First-principles data

We ran r2SCAN meta-GGA on a Ga atom (bonded to 4 O; 3.73 Å from the defect) at an O vacancy holding one H (charge +1; as H on metal; the missing O was bonded to 3 In and 1 Ga; nearest metals In at 1.9 Å, In at 2.5 Å, In at 2.6 Å, Ga at 2.7 Å and Zn at 3.0 Å) in amorphous indium gallium zinc oxide with an atomic ratio of In:Ga:Zn = 1:2:1 (remark: not checked against measurements; a learned potential made the glass; includes a lasting rearrangement of the glass; without the cell's charged background, about 0.2 eV higher per unit of positive charge; with the core hole its sign may differ) and found that its initial-state contribution to the Ga 1s binding energy shift from the average over Ga atoms in the defect-free film is 0.17 eV and its Ga 1s binding energy shift in the initial-state approximation, relative to the same atom without the defect is 0.47 eV.

We ran RPBE//rev-vdW-DF2 on the reaction cyclo[C(CH3)(SiH)CHCHCHCH]* → (MeCp)* + SiH* on Sc/Si-terminated ScSi(010) (axes c < a < b) (remark: not checked against measurements; the program warned about an electronic state) and found that its reaction energy for separately adsorbed reactants and products is -1.62 eV.

We ran transition-state theory on HSE06-D3(BJ)//r2SCAN+rVV10 on the reaction H(g) + Cl* → HCl(g) (abstraction by a radical) at a surface Si atom at a step's edge on stepped 4H-SiC(000-1) surface with bilayer steps, H-terminated except at the reaction site (a neighbouring Si bears H, 2.62 nm² cell) (remark: r2SCAN+rVV10 missed its lab check on barriers) and found that its common logarithm of the barrier-crossing frequency per free site, in s⁻¹, from the gas at 1 Torr and 1100 °C is 3.4, its common logarithm of the barrier-crossing frequency per free site, in s⁻¹, from the gas at 1 Torr and 1350 °C is 3.8 and its common logarithm of the barrier-crossing frequency per free site, in s⁻¹, from the gas at 1 Torr and 1600 °C is 4.0.

We ran r2SCAN+rVV10 on a bilayer of α-In2Se3 (fourfold side down) on α-In2Se3 (fourfold side up) midway between AcBbA BcCaB and AcBbA CaAbC stacking (at -1% biaxial strain, sites lettered from the bottom, anions in capitals) (remark: not checked against measurements; a layer's own planes slip at some shifts, so it may keep its form only by symmetry) and found that its relative energy (AcBbA BcCaB stacking taken as zero) is 18.54 meV per unit cell and its interlayer distance between facing atomic planes is 3.285 angstrom.

We ran r2SCAN+rVV10 on a shorted capacitor of polar (Pca21) ZrO2 (001) between N-ended TaN(111) electrodes (8 cation planes thick, rock-salt TaN strained to fit the film, abrupt single-domain model, polarization counted from cubic fluorite, polarity named as it started, at the interface that the polarization points toward) (remark: not checked against measurements; the film didn't stay uniform, so its phase and any polarization are only the starting ones; an electrode reconstructed; the film reconstructed here) and found that its O(film)–Ta(electrode) contacts per unit interface area is 2.5 per nm², its minimum O(film)–Ta(electrode) interatomic distance d_min is 2.10 angstrom, its average O(film)–Ta(electrode) contact distance is 2.10 angstrom, its Zr(film)–N(electrode) contacts per unit interface area is 17.5 per nm², its minimum Zr(film)–N(electrode) interatomic distance d_min is 2.15 angstrom and its average Zr(film)–N(electrode) contact distance is 2.48 angstrom.

We ran PBE0-D3(BJ)/SMD//B3LYP-D4 on the aqueous reaction H3PO4 + Si(OH)3(OSiF2(OSi(OH)3)) → SiF2(OSi(OH)3)(OP(O)(OH)2) + Si(OH)4 (undissociated molecules at 1 mol/L in pure water, no explicit solvent) (remark: checked against only a few measurements) and found that its ΔG_rxn at 25 °C is 14.0 kJ mol⁻¹.

We ran r2SCAN+rVV10 on a C atom (in C4F4; bonded to F and 2 C) of reacted hexafluorobutadiene (split into 2 × F (on Al) and C4F4 (on Al and Ni)) on bare NiAl(110) surface (coverage 1.08 per nm²) (remark: other products may be lower) and found that its r(C-F) is 1.34 angstrom, its shortest C–C bond length is 1.38 angstrom, its C-C bond length (max) is 1.46 angstrom and its height along the surface normal, measured from the adsorbate-free slab's topmost heavy atom is 2.2 angstrom.

We ran r2SCAN with HSE06 band edges on a Sn-for-Al substitution (SnAl) in alpha-AlF3 (R-3c) (in the growth that favours it most, with chemical potentials relative to the elements of -1.57 eV for Sn and -6.64 eV for Al) (remark: not checked against measurements) and found that its formation energy at the VBM for charge state +1 is -4.24 eV, its formation energy at the VBM for charge state 0 is 2.22 eV, its formation energy at the VBM for charge state -1 is 9.02 eV and its formation energy with the Fermi level at midgap is 1.01 eV.

We ran transition-state theory on r2SCAN+rVV10 on the reaction O-H* + Hf(OtBu)4 → O-Hf(OtBu)3* + tBuOH (Hf(OtBu)4 = tetrakis(tert-butoxo)hafnium) at a full inhibitor layer of bis(dimethylamino)dimethylsilane (bound by SiMe2(NMe2)2 + H* → SiC4H12N* + C2H7N; 2.1 per nm²), less one molecule per cell, on amorphous SiO2 surface with an OH density of 4.1 nm⁻² (1.45 nm² cell, gas at 10 Pa) (remark: not checked against measurements; crowded by its periodic images; one patch of a glass that a learned potential made; the reference layer relaxed to a lower form; the slab has a lower form; with estimated vibrations) and found that its Arrhenius parameter Ea for the rate constant from the adsorbed state at 250 °C is 0.52 eV, its base-10 logarithm of the Arrhenius A factor for reaction from the adsorbed precursor state in s⁻¹ at 250 °C is 11.6 and its log10 of the surface reaction rate constant relative to the adsorbed state, k in s⁻¹, T = 250 °C is 6.6.

When an ordered monolayer of the phosphonic acid C12H27O3P (R-PO(OH)2 → RPO3* + H2, R = dodecyl) on clean copper (111) surface (4.55 molecules per nm², 1 per cell) is calculated with BEEF-vdW on rev-vdW-DF2 geometries (remark: this kind of calculation missed its lab check; such changes were mostly too negative), the work function change upon coating is -0.93 eV.

We ran r2SCAN-D4//ωB97X-D3(BJ) on the gas-phase dissociative electron attachment e⁻ + WO2 → WO⁻ + O (remark: not checked against measurements) and found that its thermochemical threshold at 0 K is 6.16 eV.

When an In atom (bonded to 5 O at 2.05 to 2.23 Å) in amorphous InGaZnO4 of low density (5.24 g/cm³) (defect-free, quenched sample 3) is calculated with HSE06 on r2SCAN geometries (remark: such values missed their lab check, which had only other elements; a learned potential made the glass), the ¹¹⁵In NMR quadrupolar coupling parameter C_Q is -281 MHz.

We ran DD-PBE0 on HSE06 geometries on a vacancy of Si next to interstitial O in beta-Si3N4 (P63/m) (charge +3, spin 1/2, about C1 symmetry, nucleus: Si with 4 N at 1.72 to 1.83 Å, 2.74 Å from the atom with the most spin) and found that its atomic spin population (Voronoi partitioning) is 0.011 electrons.

We ran r2SCAN+rVV10 on W-site Mn in free-standing 2H-WS2 single layer (remark: not checked against measurements) and found that its formation energy when neutral (from α-Mn and bcc W) is 1.98 eV.

When H2 on unpassivated AlN(10-10) (coverage 1.08 per nm², intact) is calculated with r2SCAN+rVV10 (remark: not checked against measurements; at best metastable, as a reacted form is lower in r2SCAN+rVV10), the binding energy to the surface (negative if bound) is -0.28 eV.

When cyclo-CCCH2CH2CCHCH2CH adsorbed on Ir(111) is calculated with optB88-vdW//rev-vdW-DF2 (remark: the same calculation in rev-vdW-DF2 missed its lab check), the E_form using CH4 gas and H2 gas as references is 6.76 eV.